Calculated properties

DD-RSH-CAM run on HfZrO4 (P21), Re on Hf's site, an ordered alloy (remark: spin-orbit coupling matters here, and is left out; less sure for a partly filled d or f shell; an unsure finite-size correction) finished: transition level above valence band (-3/-5) = 5.75 eV, transition level below conduction band (-3/-5) = 0.97 eV